1. rhombohedral silver tantalate (R3c): DFT-r2SCAN average phonon frequency of the Ag atoms 85 cm-1, average phonon frequency of the Ta atoms 163 cm-1, average phonon frequency of the O atoms 399 cm-1